Simulation summary

[DFT-PBEsol] AgZn4 [Immm], (001) surface, 13.6 Å film: workfunction = 4.19 eV
[DFT-PBEsol] tetragonal LaGaAl₃ [I4mm, #107], (100) face, 10.6 Å thick layer: workfunction = 3.82 eV
[HSE06+D3(BJ)] PdZrWSe6 [Cm], sheet, 1 layer (remark: doubtful): workfunction = 5.72 eV
[WC] rhombohedral Ag₆Cu [R3̄m, #166], (112̄0) face, 7.1 Å thick layer: workfunction = 4.09 eV
[DFT-r2SCAN] rhombohedral NbMo₃ [R3̄m, #166], (0001) face, 3.7 Å thick layer: workfunction = 3.81 eV
[DFT (LDA)] trigonal Zr₄Sn₂CN [P3̄m1, #164], (112̄0) face, 5.0 Å thick layer: workfunction = 3.52 eV
[DFT-r2SCAN] orthorhombic Ta₁₁W [Cmmm, #65], (010) face, 20.8 Å thick layer: workfunction = 4.83 eV
[DFT-PBEsol] hexagonal CsVCl3 [P63/mmc], (11-20) surface, 10.8 Å film (remark: not the ground state): workfunction = 3.08 eV
[DFT-r2SCAN] Mg3Pd4Al2 [P-3m1], (10-11) surface, 10.3 Å film: workfunction = 3.95 eV
[DFT-HSE06] monoclinic Ca₃Sc₂HfAs₆ [C2/m, #12], (010) face, 17.7 Å thick layer (remark: doubtful: this k-mesh is coarse for a metal): workfunction = 4.34 eV
[r²SCAN+D3(BJ)] monoclinic Nb₇S₁₂ [C2/m, #12], 2D form, 1-layer slab: workfunction = 6.13 eV
[SOGGA] orthorhombic ZrCoGe [Pnma, #62], (001) face, 14.3 Å thick layer: workfunction = 3.44 eV